Within r2SCAN, TiSi2 in P6222 (C40 structure, (0001)[-12-10] shear, all other stress components relaxed) (remark: past the first instability in r2SCAN) is found to have a distance between the Si-Si neighbours that the load stretches most (at 27% shear strain) of 2.767 Å, a distance between the Si-Si neighbours that the load stretches most (at 28% shear strain) of 2.801 Å, a distance between the Si-Si neighbours that the load stretches most (at 28.9% shear strain) of 2.831 Å, a distance between the Si-Si neighbours that the load stretches most (at 29.8% shear strain) of 2.884 Å and a distance between the Si-Si neighbours that the load stretches most (at 31.5% shear strain) of 2.967 Å.
PtSi in Pnma (MnP-type structure, axes b < a < c, in shear on (010) along [001], other stresses relaxed) was studied in r2SCAN (remark: in r2SCAN the structure is unstable, or nearly so, even before it's strained), where its distance between the Si-Si neighbours that the load stretches most (at 0% shear strain) equals 2.867 Å, its distance between the Si-Si neighbours that the load stretches most (at 1.4% shear strain) equals 2.898 Å, its distance between the Si-Si neighbours that the load stretches most (at 3.5% shear strain) equals 2.947 Å, its distance between the Si-Si neighbours that the load stretches most (at 7% shear strain) equals 3.037 Å, its distance between the Si-Si neighbours that the load stretches most (at 10.5% shear strain) equals 3.142 Å and its distance between the Si-Si neighbours that the load stretches most (at 14% shear strain) equals 3.277 Å.
NiSi in Pnma (MnP-type, b < a < c, uniaxial strain perpendicular to (010), transverse lattice vectors fixed) was studied in r2SCAN (remark: past the first instability in r2SCAN), where its distance between the Si-Si neighbours that the load stretches most (at 33% tensile strain) equals 3.457 Å, its distance between the Si-Si neighbours that the load stretches most (at 33.8% tensile strain) equals 3.435 Å, its distance between the Si-Si neighbours that the load stretches most (at 34.5% tensile strain) equals 3.419 Å, its distance between the Si-Si neighbours that the load stretches most (at 36% tensile strain) equals 3.353 Å, its distance between the Si-Si neighbours that the load stretches most (at 36.8% tensile strain) equals 3.336 Å and its distance between the Si-Si neighbours that the load stretches most (at 37.1% tensile strain) equals 3.324 Å.
NbSi2 in P6222 (C40 structure, in tension along [0001], other stresses relaxed) was studied in r2SCAN, where its distance between the Si-Si neighbours that the load stretches most (at 0% tensile strain) equals 2.557 Å, its distance between the Si-Si neighbours that the load stretches most (at 1% tensile strain) equals 2.576 Å, its distance between the Si-Si neighbours that the load stretches most (at 2.5% tensile strain) equals 2.605 Å, its distance between the Si-Si neighbours that the load stretches most (at 5% tensile strain) equals 2.654 Å, its distance between the Si-Si neighbours that the load stretches most (at 7.5% tensile strain) equals 2.702 Å and its distance between the Si-Si neighbours that the load stretches most (at 10% tensile strain) equals 2.750 Å.